Simulation summary

PBEsol run on TaVC2 (R-3m, no. 166) finished: logarithmic average phonon frequency ω_log = 23.3 meV, clean-limit London penetration depth = 48 nm, clean-limit coherence length = 52 nm, superconducting gap variation over the Fermi surface = 81 %